{"formula": "bare a-Al2O3 surface", "case": "S atom (bonded to H and C, and to Al of the surface) of intact adsorbed EtSH, surface concentration Γ = 0.90 nm⁻²", "xc": "PBEsol ΔSCF on r2SCAN+rVV10 geometries", "remark": "not checked against measurements; one small patch, and a learned potential made the glass; at best metastable, as a reacted form is lower", "S 2p3/2 core-level shift relative to S bonded to H and C in gas-phase ethanethiol [eV]": 1.08}
{"formula": "gaseous sulfur hexafluoride (SF6)", "case": "S atom (bonded to 6 F), molecule in vacuo", "xc": "CCSD(T) with a fixed core hole on r2SCAN+rVV10 geometries", "shift in S 2p3/2 core ionisation energy relative to sulfur attached to 2 H in H2S gas [eV]": 9.98}